Formula & Space group & Method & Result \\
\hline
CuPt$_{3}$Mn$_{2}$ & Pmmm & r2SCAN & resistivity × MFP, worst axis 19.8 ×10⁻¹⁶ Ω m² \\
Al$_{8}$La$_{3}$Sr & R3m & r2SCAN & resistivity × MFP, worst axis 20.9 ×10⁻¹⁶ Ω m² \\
TiTa4W & C2/m & r2SCAN & resistivity × MFP, worst axis 8.38 ×10⁻¹⁶ Ω m² \\
Ru$_{2}$Fr$_{3}$O$_{8}$ & R$\bar{3}$m & r2SCAN & resistivity × MFP, worst axis 149 ×10⁻¹⁶ Ω m²; current spin polarisation P 100 % \\